We ran r2SCAN on an O dangling bond (backed by one Ge) with added H near the interface of GeO2 on Ge(001) (5.0 Å into the amorphous GeO2 from interface 2) (remark: one site in one model; shallow levels aren't counted; a lower structure may be missing) and found that its stable charge across the gap of Ge is 0.00 e.